We ran r²SCAN on a (0001) slab of Al3AuCa3Si2 (P-62m) (top layer Al3Si2, then Ca3Au) and found that its workfunction is 5.0 eV.